layer of I adatoms on the (100) surface of HfN with mixed Hf-N termination, 1.03 nm² cell by rev-vdW-DF2 (remark: the program warned about an electronic state) -> work function at an adsorbate density of 7.8 nm⁻² 4.92 eV, mean net charge per adsorbate from Bader analysis, coverage 7.8 per nm² -0.47 e
initially bare Al(110), after adsorbing 13.3 S per nm², 0.90 nm² cell by r2SCAN+rVV10 (remark: a rebuilt layer, which a real surface needn't reach; this method missed its lab check on level shifts) -> work function Φ 4.63 eV, change in work function from the unmodified surface 0.45 eV
Ir (Fm-3m), isolated 0.68 nm thick (110) slab, 5 atomic layers by r²SCAN (remark: this method missed its lab check on elements' work functions; magnetic here, unlike the bulk, perhaps spuriously) -> work function 4.66 eV
SiH$_{3}$ adlayer on the Si-terminated TaSi$_{2}$(10-12) surface, 1.53 nm² cell by rev-vdW-DF2 (remark: the surface itself rearranges; at best metastable in rev-vdW-DF2) -> work function at an adsorbate density of 9.2 nm⁻² 4.76 eV
CoSi2 (Fm-3m), free-standing 1.23 nm thick (111) film, 12 atomic layers, both faces Si-terminated and cut 0.77 Å above the next Co layer, with 8.2 H atoms/nm² adsorbed in an ordered layer on the top face by RPBE on rescaled r2SCAN geometries (remark: this method missed its lab check on elements' work functions) -> mean work function φ (upper and lower surfaces) 4.56 eV
adsorbed atomic aluminum on Al-terminated RuAl(100), 1.07 nm² cell by rev-vdW-DF2 (remark: lies above a mixture of thinner and denser layers in rev-vdW-DF2) -> work function at an adsorbate density of 9.3 nm⁻² 4.19 eV, mean net charge per adsorbate from Bader analysis, coverage 9.3 per nm² -0.01 e, work function at an adsorbate density of 11.2 nm⁻² 4.16 eV, mean net charge per adsorbate from Bader analysis, coverage 11.2 per nm² 0.00 e
N-covered Mo(100) at a coverage of 10.1 N atoms/nm², starting from the clean surface, 0.79 nm² cell by r2SCAN+rVV10 (remark: a rebuilt layer, which a real surface needn't reach; r2SCAN+rVV10's magnetism here may be an artefact; this method missed its lab check on level shifts) -> work function Φ 3.66 eV, change in work function from the unmodified surface -0.49 eV
adlayer of CuCp on Al-terminated θ-CuAl2(001), 1.46 nm² cell by rev-vdW-DF2 -> work function at an adsorbate density of 2.7 nm⁻² 4.02 eV, mean net charge per adsorbate from Bader analysis, coverage 2.7 per nm² -1.04 e, work function at an adsorbate density of 3.4 nm⁻² 4.11 eV, mean net charge per adsorbate from Bader analysis, coverage 3.4 per nm² -0.94 e, work function at an adsorbate density of 4.1 nm⁻² 4.10 eV, mean net charge per adsorbate from Bader analysis, coverage 4.1 per nm² -0.96 e
Co (P6$_{3}$/mmc), freestanding [0001]-oriented nanowire, 0.45 nm in diameter,, 6 atoms per repeat by r2SCAN on rescaled PBEsol geometries (remark: this method missed its lab check on elements' work functions) -> work function 4.21 eV
CO adlayer on the Al-terminated Al$_{3}$Ti(110) surface, 1.4 nm² cell by rev-vdW-DF2 (remark: the surface itself rearranges) -> work function at an adsorbate density of 6.4 nm⁻² 4.67 eV, mean net charge per adsorbate from Bader analysis, coverage 6.4 per nm² -1.29 e, work function at an adsorbate density of 8.6 nm⁻² 5.00 eV, mean net charge per adsorbate from Bader analysis, coverage 8.6 per nm² -1.43 e
I-covered NbSi$_{2}$(10-12) surface with Si termination (atomic I adlayer), 1.53 nm² cell by rev-vdW-DF2 (remark: the surface itself rearranges; at best metastable in rev-vdW-DF2) -> work function at an adsorbate density of 8.5 nm⁻² 5.15 eV, mean net charge per adsorbate from Bader analysis, coverage 8.5 per nm² -0.34 e
Ti lattice-matched in-plane to an Pd(100) substrate, 2 monolayers by r2SCAN+rVV10 (remark: the slab's magnetism may be an artefact) -> work function Φ 4.25 eV, d$_{min}$ between first-ML atoms and substrate Pd 2.72 angstrom, layer-resolved Hirshfeld spin moment per atom of the top layer, absolute value 0.97 Bohr magnetons, d-band center of the top layer relative to the Fermi level 1.41 eV
layer of adsorbed CH$_{3}$ on the Al-terminated γ-TiAl(110) slab, 1.37 nm² cell by rev-vdW-DF2 (remark: the surface itself rearranges; at best metastable in rev-vdW-DF2; may be far too high, as forms that rebuild the surface were set aside) -> work function at an adsorbate density of 12.4 nm⁻² 4.32 eV, mean net charge per adsorbate from Bader analysis, coverage 12.4 per nm² -0.81 e
layer of atomic nitrogen adsorbed on silicon-terminated HfSi(210) (cell axes ordered b < c < a), 1.07 nm² cell by rev-vdW-DF2 (remark: the surface itself rearranges; at best metastable in rev-vdW-DF2; lies above a mixture of thinner and denser layers in rev-vdW-DF2) -> work function at an adsorbate density of 12.2 nm⁻² 4.85 eV, mean net charge per adsorbate from Bader analysis, coverage 12.2 per nm² -1.90 e, work function at an adsorbate density of 13.1 nm⁻² 4.35 eV, mean net charge per adsorbate from Bader analysis, coverage 13.1 per nm² -1.94 e
an adlayer of NiCp on Al/Ni-terminated NiAl(110), 1.64 nm² cell by rev-vdW-DF2 -> work function at an adsorbate density of 0.6 nm⁻² 4.55 eV, mean net charge per adsorbate from Bader analysis, coverage 0.6 per nm² -0.57 e, work function at an adsorbate density of 1.2 nm⁻² 4.38 eV, mean net charge per adsorbate from Bader analysis, coverage 1.2 per nm² -0.59 e, work function at an adsorbate density of 1.8 nm⁻² 4.30 eV, mean net charge per adsorbate from Bader analysis, coverage 1.8 per nm² -0.62 e
WC (P-6m2), freestanding [10-10]-oriented nanowire, 0.46 nm in diameter,, 8 atoms per repeat, as W4C4 by PBEsol on rescaled r2SCAN geometries (remark: this method missed its lab check on elements' work functions; partly reconstructed from the ideal cut; counted from a Fermi level inside its gap) -> work function 5.04 eV
TiN(100) slab with N/Ti termination and a CH$_{3}$CH(CH$_{3}$)O adsorbate layer, 1.07 nm² cell by rev-vdW-DF2 (remark: a forced packing, past saturation) -> work function at an adsorbate density of 7.5 nm⁻² 3.16 eV, mean net charge per adsorbate from Bader analysis, coverage 7.5 per nm² -0.53 e
OH-covered W(110), 1.14 nm² cell by rev-vdW-DF2 -> work function at an adsorbate density of 12.3 nm⁻² 3.64 eV, mean net charge per adsorbate from Bader analysis, coverage 12.3 per nm² -0.60 e, work function at an adsorbate density of 14.1 nm⁻² 3.56 eV, mean net charge per adsorbate from Bader analysis, coverage 14.1 per nm² -0.59 e, work function at an adsorbate density of 14.9 nm⁻² 3.68 eV, mean net charge per adsorbate from Bader analysis, coverage 14.9 per nm² -0.58 e
pseudomorphic V on clean TiC(100), 3 monolayers by r2SCAN+rVV10 -> work function Φ 3.70 eV, d$_{min}$ between first-ML atoms and substrate C 1.97 angstrom, atoms-in-molecules (AIM) charge per atom of the first layer 0.42 e, layer-resolved Hirshfeld spin moment per atom of the top layer, absolute value 1.68 Bohr magnetons, d-band center of the top layer relative to the Fermi level 0.87 eV
rearranged form of bare C54-TiSi2(001), after adsorbing 0.6 Cl per nm², 1.57 nm² cell by rev-vdW-DF2//r2SCAN+rVV10 (remark: a rebuilt layer, which a real surface needn't reach) -> work function Φ 4.67 eV, change in work function from the unmodified surface 0.09 eV
an adlayer of CH3C on Ru(10-15), 1.35 nm² cell by rev-vdW-DF2 (remark: a forced packing, past saturation) -> work function at an adsorbate density of 12.6 nm⁻² 2.88 eV, mean net charge per adsorbate from Bader analysis, coverage 12.6 per nm² -0.40 e
Fe lattice-matched in-plane to an Ag(110) substrate, 3 monolayers by r2SCAN+rVV10 (remark: two layers have merged into one denser, buckled layer) -> work function Φ 4.31 eV, d$_{min}$ between first-ML atoms and substrate Ag 2.72 angstrom, atoms-in-molecules (AIM) charge per atom of the first layer 0.19 e, layer-resolved Hirshfeld spin moment per atom of the top layer, absolute value 3.10 Bohr magnetons, d-band center of the top layer relative to the Fermi level -1.25 eV
Ni lattice-matched in-plane to an Au(100) substrate, 2 monolayers by r2SCAN+rVV10 -> work function Φ 4.66 eV, d$_{min}$ between first-ML atoms and substrate Au 2.67 angstrom, atoms-in-molecules (AIM) charge per atom of the first layer 0.11 e, layer-resolved Hirshfeld spin moment per atom of the top layer, absolute value 0.94 Bohr magnetons, d-band center of the top layer relative to the Fermi level -1.58 eV
TiSi (Pnma), isolated 0.18 nm thick (010) slab, 1 atomic layer by RPBE on rescaled r2SCAN geometries (remark: this method missed its lab check on elements' work functions; partly reconstructed from the ideal cut; counted from a Fermi level inside its gap) -> work function 4.16 eV